First-principles data

* α-sodium iridate: CHGNet 0.3.0 (machine-learned potential) mean atomic volume 12 Å3/atom
* tetragonal potassium acid fluoride, +1.5% [110] uniaxial strain: r2SCAN theoretical electronic band gap 7.9 eV
* InGaO3 (Cm, No. 8), -0.75% [010] uniaxial strain: PBEsol m_h* (harmonic average over directions) 2.872 m0, strain energy E_s 0.437 meV per atom, stress along the uniaxial loading direction (positive for tension) -1.373 GPa
* CoSnO3 (R-3): r2SCAN mean atomic volume 11 Å3/atom